[hybrid DFT (HSE06)] Ga3Al2As4Sb (Cm), (010) surface, 4.1 Å film: ionization potential (IP) = 5.72 eV
[rSCAN] LaTlSeTe (R3m), (11-20) surface, 8.9 Å film: ionization potential (IP) = 4.76 eV
[hybrid DFT (HSE06)] lithium hexafluorozirconate (P-31m, No. 162), (10-10) facet, 12.9 Å thick: ionization potential (IP) = 10.44 eV
[DFT (r2SCAN)] ScSeS (P-1, No. 2), (1 0 0) facet, 11.2 Å thick: ionization potential (IP) = 4.79 eV
[DFT (r2SCAN)] AcCuTeO6 (P312), (11-20) surface, 7.8 Å film: ionization potential (IP) = 6.39 eV
[DFT (PBEsol)] Cs3AuGe4 (Pmmn), (100) surface, 14.2 Å film: ionization potential (IP) = 2.67 eV
[hybrid DFT (HSE06)] InAlSbAs (P3m1), (11-20) surface, 8.6 Å film: ionization potential (IP) = 5.45 eV
[DFT (PBEsol)] LaNbO4 (P2/c), (010) surface, 5.7 Å film: ionization potential (IP) = 6.71 eV
[DFT (PBEsol)] Rb2CaSn2Se4 (C2/m, No. 12), (0 1 0) facet, 6.2 Å thick (remark: doubtful: the cell's symmetry or starting geometry may have kept it from a lower structure): ionization potential (IP) = 4.45 eV
[hybrid DFT (HSE06)] GaAl4PAs4 (Imm2), (100) surface, 8.0 Å film: ionization potential (IP) = 5.87 eV
[DFT-LDA] Bi3AsTe3 (P2_1/m, No. 11), (0 1 0) facet, 8.6 Å thick: ionization potential (IP) = 4.82 eV
[DFT (r2SCAN)] CaGaI3 (C2/m, No. 12), (1 1 0) facet, 12.9 Å thick: ionization potential (IP) = 6.11 eV
[hybrid DFT (HSE06)] Al2B3P4As (R3m, No. 160), (11-20) facet, 3.5 Å thick: ionization potential (IP) = 5.81 eV
[DFT (PBEsol)] calcium stannate, film with its surfaces parallel to the (110) planes, ca. 12 Å thick, in the ordered crystal's own setting, outermost Ca sites occupied by Sr (remark: doubtful: the cells may differ in a second way, such as a distortion that only some of them made, so their differences needn't come from the stated change): ionization potential (IP) = 5.27 eV
[HSEsol] Ca2CdO3, film with its surfaces parallel to the (001) planes, ~10 Å thick ({110} of the parent cubic lattice), outermost Ca replaced by Sr: ionization potential (IP) = 3.39 eV
[r2SCAN+rVV10] MgVO3 (Cmcm), (010) surface, 15.2 Å film: ionization potential (IP) = 5.20 eV